Calculated properties

DFT (r2SCAN) gives a (0 0 1)-oriented Ti$_3$As surface (P4$_2$/n, No. 86) (terminated by Ti (out of TiAs), with As (out of TiAs) and Ti beneath) an outward shift δz of outer Ti atoms with respect to mid-slab of -0.31 Å.